Pu5Ir3 in I4/mcm; DFT (r2SCAN); net magnetization: 0.0 Bohr magnetons per atom
AlNiTh in P6̄2m; DFT (r2SCAN); RMS Fermi velocity vF,rms: 3.61 10⁵ m/s; a-axis plasma frequency: 2.18 eV; Drude plasma frequency for E ∥ b: 2.18 eV; c-axis plasma energy ħω_p: 3.44 eV
CuCd2BSe4 in I-42m; r2SCAN+rVV10; elongation ratio of the Wulff shape: 1; Wulff shape flatness: 1.04; dominant facet family's share of the equilibrium crystal shape (ECS) area: 72 %; average surface energy of the equilibrium crystal shape: 0.42 J/m2; E_form (5 nm NP): -0.315 eV atom⁻¹; sphericity of the Wulff shape: 0.90
Cu₃La in Pnma; DFT (r2SCAN); ρ: 7.80 g/cc; formation energy ΔEcp relative to the most competing phases: 22 meV/atom; cohesive energy per atom: 4.05 eV atom⁻¹; electronic DOS g(EF): 0.46 per eV per atom
CaDyNi4P4 in P4/mmm; DFT (r2SCAN) (remark: 4f levels left out); calculated E_gap: 0.0 eV
Gd₂NBr₃ in P1̄; DFT (r2SCAN); bulk modulus K: 26 GPa
scheelite-type YVO4 in I41/a, interstitial Li; DFT (r2SCAN); binding energy Eb of one inserted Li atom: 0.77 eV; insertion voltage for a single Li atom: 0.77 V; partial atomic volume of a single added Li atom: 4.4 Å^3; change in total magnetization of the cell upon insertion of one Li atom: 1 μB
HfGd₂N₃ in P3̄m1; DFT (r2SCAN); elongation ratio of the Wulff shape: 1.02; Wulff shape flatness: 1; dominant facet family's share of the equilibrium crystal shape (ECS) area: 99 %; average surface energy of the equilibrium crystal shape: 1.22 J/m2; E_form (5 nm NP): -1.698 eV atom⁻¹; sphericity of the Wulff shape: 0.81
Si₂BP in Pna2₁; DFT (r2SCAN); average volume per atom: 15 Å^3/atom
BaBS₃ in P1, neutral B vacancy defect (Vac_B), B-rich regime; DFT (r2SCAN); energy of formation: 2.4 eV
Zn₅Te₄Se in I4̄; DD-RSH-CAM with spin-orbit coupling; calculated E_gap: 2.5 eV
Ga₂Ag₂TeSe₃ in C2; hybrid DFT (HSE06); calculated smallest valence-to-conduction band separation at the same k-point: 1.36 eV
Cd₆Ag₇ in R3̄m; r2SCAN+rVV10; G-modulus: 14 GPa; E: 39 GPa
orthorhombic SnCd₂O₄, (010) facet; DFT (r2SCAN); electron affinity χ from a semilocal functional: 5.15 eV; depth of the valence band maximum below the vacuum level in semilocal DFT: 6.27 eV
HoNiSi2 in Cmcm; DFT (r2SCAN); ρ: 7.31 g/cc; formation energy ΔEcp relative to the most competing phases: -28 meV/atom; electronic DOS g(EF): 0.33 per eV per atom
Ti₈CrLa₇Sb₈O₄₈ in P312; r2SCANh (remark: the magnetic order is undecided); net magnetization: 0.0 Bohr magnetons per atom
Fe₅Ni₂Li₄O₁₂ in P2₁; r2SCANh; ρ: 4.86 g/cc; formation energy ΔEcp relative to the most competing phases: 50 meV/atom
In₁₁Sb₃O₂₄ in P1; DFT (r2SCAN); bulk modulus K: 174 GPa
MoSc₂O₆ in P321, neutral O vacancy defect (Vac_O); DFT (r2SCAN) (remark: unsure); vacancy-induced change in total magnetic moment: 0.00 μB
CuMg₂ in Fddd, (001) facet; DFT (r2SCAN); E_surf: 1.1 J/m2
GeSi₃O₈ in Immm; an optimally tuned hybrid (PBE-based); optimally tuned short-range exact-exchange fraction: 33.9 %; spread of the Wannier function used for tuning: 0.81 Å²
VTi₄Si₃ in P3̄1m, (0001) facet, slab: large; the study of adsorption in BEEF-vdW (on RPBE's structures); standard deviation of the hydrogen adsorption energy over the BEEF-vdW ensemble: 0.09 eV; standard deviation of the sulfur adsorption energy over the BEEF-vdW ensemble: 0.10 eV; Bayesian error estimate (BEEF-vdW) for the difference in hydrogen and sulfur adsorption energies: 0.10 eV
LaMgIn5 in P4/mmm; DFT (r2SCAN); net magnetization: 0.0 Bohr magnetons per atom
Ni₃B in Pnma, (210) facet, non-spin-polarized; DFT (r2SCAN); E_surf: 2.8 J/m2